Relaxed structures from a DFT study of interstitial N in MgZnSe2 (P-4m2)

They can include metastable forms and reference structures, such as a clean host or a free molecule. Learned potentials proposed many of the starting structures, and made any amorphous part.

A periodic cell (Mg12NSe24Zn12, charge -3), relaxed in r2SCAN+rVV10:
49
Lattice="-4.0806 -8.1612 -5.8158 4.0806 -8.1612 5.8158 -8.1612 4.0806 5.8158" pbc="T T T"
Zn -6.593 -6.064 -2.621
Se -1.988 -8.105 -1.615
Se -2.078 -4.125 -1.596
Se -1.823 -12.319 -1.466
Se -6.209 -8.226 -1.392
Se -6.449 -3.964 -1.339
Mg -4.021 -8.145 -0.088
Mg -4.172 -4.056 -0.131
Mg -3.92 -12.334 -0.015
Mg -0.068 -4.04 0
Mg -8.718 -3.543 0.135
Mg -8.178 -8.091 0.187
Se -4.043 -10.226 1.415
Se -4.014 -6.079 1.422
Se -8.194 -5.886 1.429
Se 0.018 -10.338 1.454
Se 0.009 -6.157 1.514
Se -3.859 -2.081 1.52
Se 0.156 -1.92 1.48
Se -0.557 -14.234 1.927
Se -7.639 -2.019 1.869
Zn -10.188 -2.013 2.406
Zn -6.117 -5.982 2.723
Zn -6.123 -10.258 2.822
Zn -2.02 -10.269 2.875
Zn 2.002 -10.166 2.941
Zn -2.032 -6.231 2.932
Zn -1.837 -2.005 2.885
Zn -10.099 -6.176 2.973
Zn 2.05 -6.183 2.956
Zn -5.701 -2.044 3.142
Se -6.135 -8.063 3.93
Se -6.225 -12.408 4
Se -2.164 -8.255 4.323
Se -1.907 -4.12 4.264
Se 2.154 -8.164 4.392
Se -5.972 -4.155 4.373
Se -6.071 0.021 4.435
Mg -0.016 -8.23 5.755
Mg -8.13 -4.157 5.777
Mg -7.671 -8.676 5.948
Mg -4.586 -8.717 5.892
Mg -3.934 -4.253 5.851
Mg -7.721 -11.705 5.987
N -6.157 -10.198 6.211
Se -4.251 -6.377 7.206
Se -0.199 -6.217 7.302
Se -4.125 -2.131 7.274
Zn -2.268 -6.325 8.599

A periodic cell (Mg12NSe24Zn12, charge -1), relaxed in r2SCAN+rVV10 with forces of up to 0.15 eV/Å left:
49
Lattice="-4.0806 -8.1612 -5.8158 4.0806 -8.1612 5.8158 -8.1612 4.0806 5.8158" pbc="T T T"
Zn -6.217 -6.112 -2.893
Se -2.016 -8.068 -1.581
Se -2.125 -4.156 -1.56
Se -2.107 -12.228 -1.528
Se -6.131 -8.135 -1.453
Se -6.309 -4.101 -1.518
Mg -0.07 -12.252 -0.002
Mg -0.054 -8.162 0.039
Mg -4.039 -8.114 -0.01
Mg -0.12 -4.077 0.023
Mg -4.219 -4.034 -0.021
Mg -8.425 -3.779 0.124
Mg -8.116 -8.066 0.159
N -8.924 -2.022 1.065
Se -6.968 -2.023 1.374
Se -0.137 -14.285 1.509
Se -4.155 -10.185 1.504
Se -0.099 -10.218 1.544
Se -4.123 -6.072 1.515
Se 0.041 -2.025 1.539
Se -0.075 -6.112 1.552
Se -8.161 -5.944 1.555
Se -3.862 -2.076 1.626
Zn -10.109 -2.013 2.586
Zn -6.195 -10.205 2.921
Zn -2.14 -10.214 2.945
Zn -10.172 -6.076 2.941
Zn -6.13 -6.06 2.918
Zn -2.112 -6.131 2.94
Zn 1.959 -6.141 2.941
Zn 1.945 -10.233 2.956
Zn -1.887 -2.032 3.027
Zn -5.748 -2.052 3.374
Se -6.233 -8.131 4.238
Se -6.264 -12.263 4.262
Se 1.859 -8.181 4.327
Se -2.24 -8.149 4.286
Se -2.054 -4.103 4.363
Se -6.061 -4.167 4.5
Se -6.098 0.06 4.508
Mg 3.942 -8.152 5.804
Mg -4.341 -8.431 5.939
Mg -0.238 -8.258 5.876
Mg -0.021 -4.118 5.873
Mg -4.022 -4.202 5.985
Se -4.16 -6.292 7.419
Se -0.109 -6.183 7.361
Se -4.159 -2.054 7.365
Zn -2.117 -6.184 8.775

A periodic cell (Mg12NSe24Zn12, charge +1, atomic moments summing to 1.3 μB), relaxed in r2SCAN+rVV10:
49
Lattice="-4.0806 -8.1612 -5.8158 4.0806 -8.1612 5.8158 -8.1612 4.0806 5.8158" pbc="T T T"
Mg -3.993 -8.129 -5.576
Zn -2.036 -10.198 -2.821
Zn -6.156 -6.083 -2.82
Zn -2.049 -6.052 -2.817
Se -2.01 -12.235 -1.456
Se -6.142 -8.143 -1.497
Se -2 -8.125 -1.498
Se -6.313 -4.049 -1.439
Se -2.103 -4.041 -1.42
N -10.235 -4.072 -0.499
Mg -8.178 -8.092 -0.004
Mg -4.059 -8.076 -0.04
Mg -4.2 -4.052 0.041
Mg 0.001 -12.219 0.086
Mg -0.005 -8.148 0.078
Mg -0.049 -4.062 0.075
Mg -8.294 -4.055 0.261
Se -4.014 -10.138 1.464
Se 0.012 -10.186 1.609
Se -8.152 -6.157 1.629
Se -4.091 -6.098 1.557
Se 0.033 -6.104 1.592
Se 0.004 -2.062 1.631
Se -8.174 -1.953 1.626
Se -4.099 -2.006 1.56
Se -0.021 -14.205 1.656
Zn -6.103 -9.753 2.604
Zn -2.036 -6.104 2.916
Zn -2.065 -2.03 2.944
Zn -2.036 -10.189 2.971
Zn 2.047 -10.201 2.995
Zn -6.096 -6.073 2.967
Zn 2.057 -6.094 2.984
Zn -6.113 -2.044 2.961
Se -5.951 -12.225 3.596
Se -6.12 -8.13 4.347
Se -1.981 -8.139 4.311
Se 2.245 -8.146 4.334
Se -6.137 -4.059 4.347
Se -2.051 -4.072 4.308
Se -6.163 0.01 4.341
Mg -4.034 -8.191 5.793
Mg 0.125 -8.205 5.754
Mg -4.076 -4.068 5.814
Mg -0.008 -4.063 5.793
Se 0.056 -6.152 7.275
Se -4.137 -6.139 7.31
Se -4.116 -1.996 7.309
Zn -2.038 -6.523 8.417

A periodic cell (Mg12NSe24Zn12, charge +3), relaxed in r2SCAN+rVV10 with forces of up to 0.50 eV/Å left:
49
Lattice="-4.0806 -8.1612 -5.8158 4.0806 -8.1612 5.8158 -8.1612 4.0806 5.8158" pbc="T T T"
Zn -5.881 -6.054 -2.956
Zn -2.278 -6.037 -2.95
Se -6.075 -8.082 -1.532
Se -6.049 -4.093 -1.51
Se -2.052 -4.063 -1.549
Se -2.048 -8.085 -1.434
Se -1.799 -12.545 -1.129
Mg -8.07 -4.16 0.018
Mg -4.034 -4.069 0.025
Mg -0.021 -4.137 0.007
Se 0.014 -13.985 0.12
Mg -4.137 -8.242 0.058
Mg -4.091 -12.318 0.188
Mg -0.073 -7.984 0.314
Se -0.062 -10.275 1.403
Se -3.966 -6.153 1.55
Se -4.086 -10.222 1.612
Se -8.285 -2.201 1.631
Se -0.109 -2.056 1.565
Se -8.159 -6.243 1.699
Se -0.003 -5.966 1.739
Se -4.177 -2.125 1.65
N 0.006 -14.135 1.828
Zn -10.321 -5.549 2.589
Zn -5.963 -5.717 2.659
Zn -6.114 -10.348 2.929
Zn -2.018 -10.22 2.922
Zn -6.239 -2.114 3.004
Zn -2.166 -2.001 3.03
Zn -2.036 -6.101 3.127
Se 1.878 -8.272 4.223
Se -6.023 -12.392 4.306
Se -2.102 -8.213 4.347
Se -1.993 -4.033 4.402
Se -6.117 -0.086 4.367
Se -6.22 -4.195 4.474
Se -6.277 -8.494 4.638
Mg -8.092 -6.629 4.648
Mg -8.225 3.51 5.371
Mg -4.035 -0.099 5.813
Mg -0.07 -8.267 5.9
Mg -4.039 -4.169 5.902
Mg -4.042 -8.295 5.992
Se -4.011 -6.198 7.408
Se 0.148 -6.234 7.401
Se -4.064 -2.098 7.4
Zn -6.174 -6.193 8.573
Zn -1.91 -6.277 8.719
Zn -6.069 -2.108 8.768

A periodic cell (Mg12NSe24Zn12, charge -2, atomic moments summing to 0.7 μB), relaxed in r2SCAN+rVV10 with forces of up to 0.23 eV/Å left:
49
Lattice="-4.0806 -8.1612 -5.8158 4.0806 -8.1612 5.8158 -8.1612 4.0806 5.8158" pbc="T T T"
Se -4.505 -6.105 -3.905
Zn -6.485 -6.057 -2.537
Se -1.994 -8.122 -1.596
Se -2.068 -4.116 -1.579
Se -1.841 -12.318 -1.482
Se -6.174 -8.222 -1.386
Se -6.411 -3.965 -1.306
Mg -4.15 -4.054 -0.091
Mg -3.92 -12.32 -0.009
Mg -4.008 -8.147 -0.045
Mg -0.053 -4.053 0.012
Mg -8.183 -8.096 0.148
Mg -8.778 -3.617 0.159
Se -4.008 -10.227 1.43
Se -8.201 -5.913 1.433
Se 0.033 -10.349 1.468
Se 0 -6.169 1.519
Se -4.006 -6.079 1.451
Se -3.91 -2.069 1.538
Se 0.132 -1.928 1.476
Se -7.762 -2.026 1.831
Zn -10.189 -2.014 2.543
Zn -6.114 -5.984 2.718
Zn -6.112 -10.248 2.764
Zn -1.995 -10.262 2.908
Zn 2.045 -6.172 2.924
Zn -1.865 -2.011 2.888
Zn -10.119 -6.17 2.964
Zn -2.027 -6.22 2.961
Zn -5.777 -2.052 3.116
Se -6.134 -8.087 3.932
Se -6.198 -12.378 3.978
Se -2.149 -8.246 4.35
Se -1.903 -4.106 4.276
Se 2.144 -8.168 4.351
Se -6.001 -4.152 4.355
Se -6.082 0.017 4.397
Mg 0.003 -8.22 5.764
Mg -8.135 -4.17 5.794
Mg -3.947 -4.228 5.824
Mg -7.836 -11.786 5.877
Mg -7.768 -8.626 5.866
Mg -4.605 -8.63 5.901
N -6.324 -10.209 6.19
Se -4.182 -6.348 7.207
Se -0.057 -6.205 7.33
Se -4.125 -2.117 7.257
Zn -2.163 -6.315 8.572
Zn -6.113 -6.106 8.73

A periodic cell (Mg12NSe24Zn12, charge +2, atomic moments summing to 0.7 μB), relaxed in r2SCAN+rVV10 with forces of up to 0.13 eV/Å left:
49
Lattice="-4.0806 -8.1612 -5.8158 4.0806 -8.1612 5.8158 -8.1612 4.0806 5.8158" pbc="T T T"
Zn -2.045 -10.184 -2.834
Zn -6.078 -6.145 -2.811
Zn -2.043 -6.091 -2.786
Se -6.127 -8.191 -1.48
Se -2.027 -12.199 -1.438
Se -2.038 -8.163 -1.439
Se -6.263 -4.112 -1.433
Se -2.098 -4.056 -1.427
Mg -8.188 -8.056 -0.029
Mg -4.092 -8.148 0.025
Mg -0.049 -12.192 0.146
Mg -0.016 -8.134 0.101
Mg -4.17 -4.116 0.063
Mg -0.069 -4.05 0.088
Mg -12.05 -3.999 0.099
Mg -8.294 -4.052 0.166
Se 0.024 -14.234 1.63
Se -4.101 -6.16 1.598
Se -8.174 -6.117 1.605
Se 0 -6.088 1.606
Se -8.191 -1.985 1.613
Se -4.095 -2.05 1.554
Se 0.04 -1.992 1.558
Se -4.134 -10.264 1.714
Se -0.005 -10.156 1.657
Zn -6.286 -9.468 2.609
Zn -2.045 -6.117 2.949
Zn -6.118 -2.104 2.938
Zn -2.034 -2.022 2.887
Zn 2.041 -10.195 3.032
Zn 1.996 -6.06 3.007
Zn -6.127 -6.02 2.96
Zn -1.989 -10.2 3.1
Se -5.906 -12.178 3.293
Se 2.25 -8.12 4.323
Se -2.038 -4.052 4.293
Se -1.994 -8.128 4.377
Se -6.152 -8.015 4.435
Se -6.144 -4.057 4.378
Se -6.178 -0.07 4.352
N -6.074 -12.147 4.975
Mg 0.153 -8.255 5.753
Mg -0.021 -4.096 5.795
Mg -4.054 -4.03 5.796
Mg -4.045 -8.158 5.857
Se 0.103 -6.191 7.292
Se -4.184 -1.95 7.306
Se -4.054 -6.056 7.407
Zn -1.957 -6.783 8.338

A periodic cell (Mg12NSe24Zn12, atomic moments summing to 0.6 μB), relaxed in r2SCAN+rVV10 with forces of up to 0.21 eV/Å left:
49
Lattice="-4.0806 -8.1612 -5.8158 4.0806 -8.1612 5.8158 -8.1612 4.0806 5.8158" pbc="T T T"
Zn -2.058 -10.215 -2.877
Zn -6.57 -6.073 -2.42
Se -2.084 -8.094 -1.611
Se -2.115 -4.112 -1.589
Se -1.921 -12.263 -1.508
Se -6.193 -8.212 -1.381
Se -6.163 -3.963 -1.375
Mg -3.998 -12.284 -0.002
Mg -0.038 -8.194 -0.041
Mg -4.051 -8.134 0.005
Mg -4.057 -4.058 0.047
Mg -0.087 -4.051 -0.004
Mg -8.203 -4.029 0.11
N 0.663 -14.312 1.146
Se -1.174 -14.298 1.398
Se 0 -10.323 1.434
Se -4.014 -10.214 1.479
Se -4.036 -6.109 1.544
Se 0.032 -6.13 1.499
Se 0.014 -1.938 1.488
Se -8.156 -6.108 1.565
Se -8.119 -1.977 1.558
Se -4.051 -2.013 1.569
Zn -10.325 -2 2.684
Zn -6.048 -10.229 2.854
Zn -1.997 -10.206 2.866
Zn 1.983 -10.2 2.886
Zn 2.053 -6.157 2.934
Zn -6.09 -6.106 2.906
Zn -1.978 -6.108 2.911
Zn -1.997 -2.011 2.903
Zn -6.101 -2.033 2.951
Se -5.982 -8.187 4.22
Se -6.041 -12.252 4.253
Se -1.919 -8.167 4.26
Se 2.145 -8.206 4.3
Se -6.104 -4.086 4.305
Se -1.971 -4.065 4.289
Se -6.166 -0.003 4.35
Mg -7.964 -12.024 5.841
Mg -7.909 -8.399 5.823
Mg -3.961 -8.173 5.773
Mg 0.103 -8.148 5.835
Mg -4.035 -4.088 5.799
Mg -4.166 -0.027 5.928
Se -4.149 -6.14 7.301
Se -0.192 -6.13 7.407
Se -4.058 -2.092 7.374
Zn -2.22 -6.159 8.766

A periodic cell (Mg12NSe24Zn12, atomic moments summing to 0.7 μB), relaxed in r2SCAN+rVV10 with forces of up to 0.21 eV/Å left:
49
Lattice="-4.0806 -8.1612 -5.8158 4.0806 -8.1612 5.8158 -8.1612 4.0806 5.8158" pbc="T T T"
Zn -6.152 -6.144 -2.863
Zn -2.041 -10.174 -2.84
Se -1.584 -4.105 -2.11
Se -2.07 -12.244 -1.502
Se -2.088 -8.097 -1.507
Se -5.977 -4.096 -1.51
Se -6.157 -8.141 -1.442
N -2.118 -4.041 -0.363
Mg -4.096 -12.254 0.047
Mg -0.028 -12.25 -0.001
Mg -0.038 -8.088 -0.015
Mg -8.066 -4.134 -0.037
Mg -8.195 -8.151 0.082
Mg -4.106 -8.149 0.058
Mg -4.034 -4.063 0.188
Mg -0.157 -4.054 0.211
Se -0.121 -14.334 1.443
Se -0.095 -10.165 1.45
Se -8.138 -2.095 1.466
Se -4.084 -10.21 1.564
Se -4.115 -6.158 1.629
Se 0.006 -6.158 1.616
Se -8.172 -6.098 1.586
Se 0.005 -1.968 1.627
Se -4.136 -1.977 1.655
Zn -10.298 -2.208 2.675
Zn -6.121 -10.219 2.941
Zn -2.052 -10.205 2.949
Zn -6.153 -6.124 2.98
Zn -2.05 -6.133 2.956
Zn 2.043 -6.148 2.97
Zn -6.19 -1.97 3.005
Zn -2.056 -1.998 2.959
Se -6.079 -12.265 4.314
Se -6.136 -8.182 4.333
Se -2.027 -8.179 4.329
Se 2.02 -8.237 4.292
Se -6.146 -4.059 4.325
Se -2.023 -4.064 4.301
Se -6.195 0.022 4.447
Mg -4.076 -8.172 5.817
Mg -4.069 -4.022 5.789
Mg -8.157 4.011 5.773
Mg 0.002 -8.179 5.867
Se -4.036 -6.075 7.271
Se -0.027 -6.134 7.391
Se -4.087 -2.05 7.398
Zn -6.174 -5.972 8.481
Zn -2.068 -6.171 8.786

A periodic cell (Mg12NSe24Zn12, charge +2, atomic moments summing to 0.7 μB), relaxed in r2SCAN+rVV10 with forces of up to 0.15 eV/Å left:
49
Lattice="-4.0806 -8.1612 -5.8158 4.0806 -8.1612 5.8158 -8.1612 4.0806 5.8158" pbc="T T T"
Zn -6.011 -6.05 -2.986
Se -2.858 -8.204 -2.108
Se -5.396 -8.213 -1.699
Se -2.109 -12.296 -1.565
Se -2.043 -4.125 -1.57
Se -6.054 -4.172 -1.456
N -2.164 -8.2 -0.542
Mg -8.157 -4.126 -0.039
Mg -4.019 -4.096 0.045
Mg -8.173 -8.222 0.111
Mg -0.209 -8.19 0.122
Mg -3.884 -8.186 0.606
Se -0.05 -14.249 1.274
Se -0.066 -2.184 1.271
Se -0.009 -10.27 1.548
Se -8.134 -6.144 1.543
Se -0.043 -6.112 1.546
Se -8.131 -2.122 1.541
Se -4.026 -2.067 1.588
Se -4.059 -10.387 1.682
Se -4.102 -6 1.713
Zn -10.296 -6.617 2.505
Zn -10.275 -1.649 2.504
Zn -1.941 -2.221 2.848
Zn -6.068 -2.134 2.948
Zn -6.137 -10.271 2.969
Zn -1.982 -10.296 2.994
Zn -2.012 -6.115 3.017
Zn -6.142 -6.119 3.056
Se 2 -8.208 4.232
Se -5.959 -0.05 4.243
Se -6.099 -12.328 4.279
Se -6.088 -8.212 4.293
Se -2.003 -8.215 4.304
Se -6.311 -4.09 4.394
Se -2.065 -4.086 4.382
Mg -8.089 -0.186 5.631
Mg -8.183 -8.063 5.677
Mg -4.036 -8.221 5.81
Mg 0.025 -8.219 5.83
Mg -4.179 -4.147 5.823
Mg -0.013 -4.155 5.86
Se -4.048 -6.19 7.337
Se 0.083 -6.203 7.375
Se -4.055 -2.105 7.353
Zn -1.994 -6.158 8.675
Zn -6.097 -6.141 8.677
Zn -6.14 -2.111 8.685
Mg -4.102 -4.137 11.482

A periodic cell (Mg12NSe24Zn12, atomic moments summing to 0.7 μB), relaxed in r2SCAN+rVV10 with forces of up to 0.22 eV/Å left:
49
Lattice="-4.0806 -8.1612 -5.8158 4.0806 -8.1612 5.8158 -8.1612 4.0806 5.8158" pbc="T T T"
Zn -6.144 -6.082 -2.95
Zn -2.082 -10.076 -2.849
Se -6.107 -4.021 -1.589
Se -1.881 -3.994 -1.57
Se -2.091 -12.138 -1.487
Se -6.31 -8.074 -1.503
Se -2.078 -8.035 -1.486
Mg -3.986 -4.133 -0.169
Mg -8.191 -4.033 -0.116
Mg -0.023 -16.173 0.009
Mg -0.027 -12.111 0.005
Mg -4.193 -8.129 -0.043
Se -3.95 -2.078 1.322
Se -8.176 -2.018 1.398
Se 0.012 -14.148 1.547
Se -4.116 -10.158 1.495
Se 0.008 -10.045 1.497
Se -4.117 -6.083 1.469
Se -8.237 -5.99 1.533
Se -0.05 -5.901 1.535
Se -0.047 -1.829 1.615
Zn -6.017 -2.467 2.417
Zn -6.188 -10.15 2.829
Zn -6.159 -6.224 2.825
Zn -2.05 -10.121 2.854
Zn -2.081 -6.024 2.883
Zn 2.003 -5.992 2.893
Zn -10.155 -1.965 2.898
Zn -2.095 -1.964 2.959
Se -2.073 -8.083 4.242
Se -6.137 -4.223 4.234
Se -6.179 -12.139 4.259
Se -6.158 -8.169 4.279
Se 2.035 -8.05 4.262
Se -2.101 -4.01 4.31
Se -6.26 -1.119 4.39
N -6.242 0.723 4.667
Mg -4.382 0.258 5.735
Mg -4.093 -8.059 5.784
Mg -0.026 -8.097 5.752
Mg -8.156 -3.871 5.811
Mg -7.99 0.321 5.822
Mg -0.066 -4.081 5.853
Mg -4.124 -4.023 5.853
Se -4.154 -1.88 7.27
Se -4.024 -6.078 7.387
Se -0.088 -6.141 7.396
Zn -6.105 -6.027 8.691
Zn -2.025 -6.179 8.966

A periodic cell (Mg12NSe24Zn12, atomic moments summing to 0.7 μB), relaxed in r2SCAN+rVV10 with forces of up to 0.19 eV/Å left:
49
Lattice="-4.0806 -8.1612 -5.8158 4.0806 -8.1612 5.8158 -8.1612 4.0806 5.8158" pbc="T T T"
Zn -6.133 -6.177 -3.006
Se -1.982 -12.161 -1.634
Se -6.064 -8.22 -1.629
Se -2.022 -8.196 -1.579
Se -6.126 -4.161 -1.587
Se -2.073 -4.202 -1.561
Mg -4.064 -8.294 -0.055
Mg -8.172 -4.096 -0.091
Mg -4.095 -4.224 -0.033
Mg -12.215 -4.091 -0.012
Se -4.041 -10.355 1.445
Se 0.014 -6.154 1.42
Se -8.135 -6.137 1.432
Se -0.017 -2.073 1.444
Se 0.038 -14.284 1.493
Se -0.007 -10.243 1.478
Se -4.037 -6.267 1.484
Se -8.153 -2.078 1.461
Se -4.1 -2.236 1.565
Zn -6.072 -10.268 2.827
Zn -6.094 -6.204 2.828
Zn -10.183 -6.069 2.793
Zn -2.039 -10.27 2.867
Zn -1.994 -6.226 2.882
Zn -10.174 -2.093 2.862
Zn -6.148 -2.127 2.889
Zn -2.034 -2.139 2.878
Zn 1.946 -10.261 2.951
Se -6.156 -12.306 4.211
Se -6.07 -8.238 4.218
Se -6.115 -4.18 4.236
Se -1.986 -4.19 4.247
Se -6.147 -0.064 4.231
Se -1.976 -8.251 4.275
N 1.643 -9.051 4.448
Se 2.093 -7.255 4.432
Mg -4.041 0.043 5.645
Mg -8.108 -8.187 5.742
Mg 0.073 -4.274 5.749
Mg -4.057 -4.156 5.73
Mg -8.196 -0.028 5.726
Mg 0.117 -8.469 5.762
Mg -4.046 -8.163 5.792
Mg -8.141 -4.146 5.754
Se -3.936 -2.019 7.114
Se -0.036 -6.31 7.291
Se -4.162 -6.121 7.345
Zn -5.993 -1.743 8.296
Zn -2.069 -6.199 8.644

A periodic cell (Mg12NSe24Zn12, charge +3), relaxed in r2SCAN+rVV10 with forces of up to 0.11 eV/Å left:
49
Lattice="-4.0806 -8.1612 -5.8158 4.0806 -8.1612 5.8158 -8.1612 4.0806 5.8158" pbc="T T T"
Zn -2.046 -10.18 -2.857
Zn -6.018 -6.128 -2.771
Zn -2.053 -6.108 -2.816
Se -6.12 -8.195 -1.477
Se -2.018 -8.167 -1.464
Se -2.006 -12.192 -1.441
Se -6.219 -4.091 -1.431
Se -2.091 -4.084 -1.436
Mg -8.133 -8.132 0.029
Mg -4.059 -8.13 -0.007
Mg -12.004 -4.061 -0.009
Mg -8.361 -4.062 -0.028
Mg -0.026 -8.141 0.1
Mg -4.147 -4.089 0.08
Mg -0.103 -4.078 0.128
Mg -0.061 -12.211 0.181
Se -8.2 -6.096 1.534
Se -8.225 -2.033 1.538
Se 0.043 -1.992 1.536
Se 0.022 -14.309 1.577
Se -4.086 -6.157 1.593
Se 0.034 -6.115 1.629
Se -4.109 -2.008 1.57
Se -4.095 -10.243 1.725
Se -0.007 -10.156 1.661
Zn -6.076 -9.227 2.659
Se -6.099 -12.191 2.921
Zn -6.148 -5.954 2.895
Zn -6.168 -2.171 2.886
Zn -2.025 -2.007 2.873
Zn -2.028 -6.114 2.951
Zn -1.951 -10.176 3.132
Zn 1.962 -10.184 3.11
Zn 1.983 -6.083 3.077
Se -2.033 -4.041 4.286
Se -2.002 -8.096 4.406
Se 2.179 -8.116 4.401
Se -6.153 -4.061 4.383
Se -6.147 -7.86 4.51
Se -6.169 -0.251 4.471
N -6.108 -12.202 4.587
Mg 0.09 -8.166 5.843
Mg -4.059 -4.048 5.759
Mg -0.008 -4.049 5.762
Mg -4.034 -8.131 5.891
Se -4.029 -6.006 7.55
Se -0.026 -6.041 7.494
Se -3.992 -2.078 7.539
Zn -2.008 -6.997 8.472

A periodic cell (Mg12NSe24Zn12, atomic moments summing to 0.6 μB), relaxed in r2SCAN+rVV10 with forces of up to 0.22 eV/Å left:
49
Lattice="-4.0806 -8.1612 -5.8158 4.0806 -8.1612 5.8158 -8.1612 4.0806 5.8158" pbc="T T T"
Zn -2.025 -10.163 -2.879
Zn -6.195 -6.106 -2.85
Se -2.017 -8.077 -1.582
Se -2.083 -4.161 -1.574
Se -2.125 -12.229 -1.539
Se -6.128 -8.138 -1.452
Se -6.279 -4.074 -1.472
Mg -0.119 -12.237 0.005
Mg -4.041 -8.119 -0.004
Mg -4.147 -4.069 -0.025
Mg -0.101 -4.089 0.044
Mg -8.463 -3.824 0.01
Mg -0.064 -8.161 0.053
Mg -8.109 -8.046 0.152
N -8.863 -2.032 1.145
Se -7.03 -2.051 1.432
Se -0.126 -14.276 1.516
Se -4.136 -10.174 1.528
Se -4.114 -6.085 1.536
Se -8.182 -5.91 1.535
Se 0.02 -2.025 1.542
Se -0.094 -10.215 1.556
Se -0.089 -6.122 1.57
Se -3.922 -2.069 1.619
Zn -10.153 -2.036 2.653
Zn -6.213 -10.192 2.872
Zn 1.966 -10.243 2.927
Zn -6.143 -6.059 2.893
Zn 1.963 -6.134 2.925
Zn -2.12 -10.199 2.962
Zn -2.112 -6.13 2.971
Zn -1.918 -2.033 3.021
Zn -5.708 -2.062 3.44
Se -6.31 -12.248 4.227
Se -6.294 -8.137 4.22
Se 1.895 -8.191 4.289
Se -2.216 -8.162 4.35
Se -2.062 -4.095 4.367
Se -6.078 -4.185 4.493
Se -6.094 0.064 4.494
Mg -4.383 -8.403 5.837
Mg 3.927 -8.154 5.816
Mg -0.138 -8.208 5.856
Mg -0.027 -4.095 5.875
Mg -4.029 -4.209 5.98
Se -4.172 -2.046 7.333
Se -4.143 -6.329 7.386
Se -0.066 -6.16 7.377
Zn -2.096 -6.191 8.747

A periodic cell (Mg12NSe24Zn12, atomic moments summing to 0.7 μB), relaxed in r2SCAN+rVV10 with forces of up to 0.24 eV/Å left:
49
Lattice="-4.0806 -8.1612 -5.8158 4.0806 -8.1612 5.8158 -8.1612 4.0806 5.8158" pbc="T T T"
Zn -6.524 -6.248 -2.433
Se -1.882 -12.242 -1.572
Se -2.044 -8.109 -1.644
Se -2.062 -4.145 -1.643
Se -6.096 -4.069 -1.452
Se -6.157 -8.33 -1.35
Mg -3.912 -12.328 -0.011
Mg -3.992 -8.175 -0.004
Mg -8.124 -4.051 0.049
Mg -4.002 -4.101 -0.004
Mg -0.056 -4.064 -0.032
N 0.712 -14.23 1.091
Se -1.119 -14.169 1.398
Se 0.056 -10.305 1.42
Se -3.967 -10.253 1.468
Se -8.102 -6.115 1.525
Se -3.975 -6.135 1.512
Se 0.073 -6.144 1.472
Se -4.005 -2.068 1.541
Se -8.049 -2.004 1.514
Se 0.038 -1.945 1.462
Zn -10.261 -2.059 2.62
Zn -1.946 -10.255 2.844
Zn -6.007 -10.227 2.842
Zn -1.928 -6.16 2.892
Zn -10.179 -6.137 2.881
Zn -6.032 -6.099 2.865
Zn -1.96 -2.09 2.892
Zn -6.047 -2.044 2.931
Se -5.931 -8.17 4.175
Se -1.89 -8.218 4.245
Se -6.012 -12.244 4.254
Se 2.178 -8.184 4.322
Se -6.054 -4.095 4.284
Se -1.906 -4.13 4.282
Se -6.131 -0.015 4.329
Mg -8.156 -4.117 5.74
Mg -7.877 -8.367 5.76
Mg -3.937 -8.177 5.755
Mg 0.115 -8.19 5.831
Mg -3.983 -4.103 5.777
Mg -7.924 -12.005 5.869
Mg -4.148 -0.06 5.931
Se -4.105 -6.145 7.293
Se -0.144 -6.174 7.401
Se -4.026 -2.123 7.373
Zn -6.125 -6.119 8.706
Zn -6.084 -2.078 8.736
Zn -2.174 -6.153 8.76
